Simulation summary

We ran hybrid DFT (HSE06) on tantalum at the zirconium position paired with magnesium at the zirconium position (TaZr–MgZr) in monoclinic ZrO2 (in its lowest form at each charge) (remark: the supercell may bias an open shell's anisotropy; not checked against measurements) and found that its formation energy shift per percent of tensile biaxial (001) strain, q = -2, at EF = EV is -23 meV/% and its slope of defect formation energy vs. tensile strain, uniaxial stress along [100], charge -2, Fermi level at the valence band edge is -63 meV/%. When scandium at the tin position (ScSn) in cassiterite (SnO2) (in its lowest form at each charge) is calculated with DD-r2SCAN (remark: the supercell may bias an open shell's anisotropy; not checked against measurements), the formation energy shift per percent of tensile biaxial (001) strain, q = +1, at EF = EV is -77 meV/% and the slope of defect formation energy vs. tensile strain, uniaxial stress along [100], charge +1, Fermi level at the valence band edge is -15 meV/%. When a hydrogen interstitial defect paired with zinc at the aluminum position (H(i)–Zn(Al)) in alpha-Al2O3 (in its lowest form at each charge) is calculated with DD-r2SCAN (remark: the supercell may bias an open shell's anisotropy; not checked against measurements), the formation energy shift per percent of tensile biaxial (001) strain, q = +1, at EF = EV is -173 meV/%, the rate of change of the formation energy with uniaxial-stress tensile strain along [100], q = +1, Fermi energy at the valence band edge, lowest value over orientations is -102 meV/% and the maximum strain derivative of the defect formation energy over orientations, uniaxial tension along [100], charge state +1, Fermi level at the VBM is -31 meV/%. We ran HSEsol on Be on Ga's site next to interstitial Li in beta-Ga2O3 (C2/m) (in its lowest form at each charge) (remark: the supercell may bias an open shell's anisotropy; not checked against measurements) and found that its formation energy shift per percent of tensile biaxial (001) strain, q = +1, at EF = EV is 27 meV/% and its slope of defect formation energy vs. tensile strain, uniaxial stress along [100], charge +1, Fermi level at the valence band edge is -70 meV/%. When nitrogen at the oxygen position paired with aluminum at the yttrium position (NO–AlY) in cubic Y2O3 (Ia-3, no. 206) (in its lowest form at each charge) is calculated with DD-r2SCAN (remark: the supercell may bias an open shell's anisotropy; not checked against measurements), the min. slope of formation energy vs. (001) biaxial tensile strain across orientational variants of the defect, charge 0 is 69 meV/%, the upper bound over defect orientations of the formation energy change per unit tensile biaxial strain in the (001) plane, defect charge 0 is 136 meV/%, the lowest slope of formation energy vs. tensile strain among defect orientations, uniaxial stress along [110], charge 0 is 15 meV/% and the highest slope of formation energy vs. tensile strain among defect orientations, uniaxial stress along [110], charge 0 is 72 meV/%. We ran hybrid DFT (HSE06) on titanium at the hafnium position paired with indium at the hafnium position (TiHf–InHf) in baddeleyite-type HfO2 (in its lowest form at each charge) (remark: the pair may not be bound; the supercell may bias an open shell's anisotropy; not checked against measurements) and found that its formation energy shift per percent of tensile biaxial (001) strain, q = -3, at EF = EV is -204 meV/% and its slope of defect formation energy vs. tensile strain, uniaxial stress along [100], charge -3, Fermi level at the valence band edge is -162 meV/%. We ran DFT (r2SCAN) on silver at the indium position (AgIn) in bixbyite In2O3 (Ia-3, no. 206) (in its lowest form at each charge) (remark: the supercell may bias an open shell's anisotropy; not checked against measurements) and found that its lowest (most negative or least positive) strain derivative of the formation energy among defect orientations, (001) biaxial tension, charge state -1, Fermi level at the valence band maximum is -56 meV/%, its upper bound over defect orientations of the formation energy change per unit tensile biaxial strain in the (001) plane, charge -1, Fermi level at VBM is -24 meV/%, its rate of change of the formation energy with uniaxial-stress tensile strain along [110], q = -1, Fermi energy at the valence band edge, lowest value over orientations is -26 meV/% and its maximum strain derivative of the defect formation energy over orientations, uniaxial tension along [110], charge state -1, Fermi level at the VBM is 10 meV/%. When nitrogen at the oxygen position paired with nitrogen at the oxygen position (NO–NO) in MgO (in its lowest form at each charge) is calculated with DFT (r2SCAN) (remark: the supercell may bias an open shell's anisotropy; not checked against measurements), the lowest (most negative or least positive) strain derivative of the formation energy among defect orientations, (001) biaxial tension, charge state +3, Fermi level at the valence band maximum is -357 meV/%, the upper bound over defect orientations of the formation energy change per unit tensile biaxial strain in the (001) plane, charge +3, Fermi level at VBM is -304 meV/%, the rate of change of the formation energy with uniaxial-stress tensile strain along [110], q = +3, Fermi energy at the valence band edge, lowest value over orientations is -206 meV/% and the maximum strain derivative of the defect formation energy over orientations, uniaxial tension along [110], charge state +3, Fermi level at the VBM is -133 meV/%. We ran DFT (r2SCAN) on sulfur at the oxygen position paired with hafnium at the silicon position (SO–HfSi) in α-quartz SiO2 (in its lowest form at each charge) (remark: the supercell may bias an open shell's anisotropy; not checked against measurements) and found that its formation energy shift per percent of tensile biaxial (001) strain, q = +1, at EF = EV is -105 meV/%, its rate of change of the formation energy with uniaxial-stress tensile strain along [100], q = +1, Fermi energy at the valence band edge, lowest value over orientations is -95 meV/% and its maximum strain derivative of the defect formation energy over orientations, uniaxial tension along [100], charge state +1, Fermi level at the VBM is 49 meV/%. We ran DD-r2SCAN on F on O's site next to La on Hf's site in HfZrO4 (Pc) (an ordered alloy, in its lowest form at each charge) (remark: the supercell may bias an open shell's anisotropy; not checked against measurements) and found that its formation energy shift per percent of tensile biaxial (001) strain, q = -1, at EF = EV is -285 meV/% and its slope of defect formation energy vs. tensile strain, uniaxial stress along [100], charge -1, Fermi level at the valence band edge is -43 meV/%. When phosphorus at the silicon position paired with aluminum at the silicon position (PSi–AlSi) in zircon-type ZrSiO4 (in its lowest form at each charge) is calculated with HSEsol (remark: the supercell may bias an open shell's anisotropy; not checked against measurements), the formation energy shift per percent of tensile biaxial (001) strain, q = +1, at EF = EV is -47 meV/%, the rate of change of the formation energy with uniaxial-stress tensile strain along [100], q = +1, Fermi energy at the valence band edge, lowest value over orientations is -55 meV/% and the maximum strain derivative of the defect formation energy over orientations, uniaxial tension along [100], charge state +1, Fermi level at the VBM is 11 meV/%.